Computed values

With r²SCAN+rVV10, we obtain for a gain peak (mostly the O-H stretch of hydrogen-bonded OH bonded to Ga and In) in the infrared difference spectrum (after less before, reacting groups only, field normal to the surface, 20 cm-1 line width) of the step O-H* + TiCl4 → O-TiCl3* + HCl on amorphous InGaZnO$_{4}$ surface model (OH coverage = 6.9 nm⁻²) (supercell cross-section 1.2 nm²) (remark: such values missed their lab check in r2SCAN+rVV10; one small patch, and a learned potential made the glass; the product may have lower forms) a harmonic vibrational frequency of 3585 cm^-1. With rev-vdW-DF2, we obtain for the band of the C-H stretch of CH2 bonded to C and Ru (the lower in wavenumber of 2 such; one mode per cell) at the reacting site after the step Pt(MeCp)Me3 → C9H15Pt* + H* (Pt(MeCp)Me3 dissociates at a C-H bond of the ring's methyl) on Ru(0001) with a (2×2) O adlayer at quarter-monolayer coverage in hcp hollows (supercell cross-section 1.0 nm²) (remark: such values missed their lab check in r2SCAN+rVV10; the product may have lower forms) a harmonic vibrational frequency of 2893 cm^-1.